Simulation summary

compound & symmetry & system & method & surface energy σ [J m⁻²] \\
\hline
Mo$_5$Ge$_3$ (molybdenum germanide) & I4/mcm & (110) face, terminated by a half layer of Ge, with 2 Mo beneath & DFT (r2SCAN) & 1.72 \\
PtSe (platinum selenide) & R-3m & (10-110) face, terminated by a half layer of Se, with Pt beneath & r²SCAN+rVV10 & 0.67 \\
Hf-Mn-Sn compound HfMn$_6$Sn$_6$ & P6/mmm & (10-11) face, terminated by 2 Sn, with 3 Mn beneath & DFT (r2SCAN) & 0.94 \\
(11-1)-oriented AgInP$_2$O$_7$ surface & P2$_1$/c & terminated by 2 O (out of 5 O), with O (out of PO$_2$), P, Ag, Ag, O, PO (out of PO$_2$), 3 O (out of 5 O) and O beneath & DFT (r2SCAN) & 0.76 \\
BaGd2O4 & Pnma & (100) surface, ending in half a plane of Ba over O & DFT (r2SCAN) & 0.95 \\
(101)-oriented Cs$_2$PSe$_5$ surface & P-1 & Cs-terminated, with 3 Se beneath & r²SCAN+rVV10 & 0.20 \\
Y-Ir-In compound Y$_5$Ir$_2$In$_4$ & Pbam & (100) face, Y-terminated, with In beneath & DFT (r2SCAN) & 1.16 \\
LaNiSb (lanthanum nickel antimonide) & F-43m & (100) face, terminated by a half layer of Ni, with LaSb beneath & DFT (r2SCAN) & 0.85 \\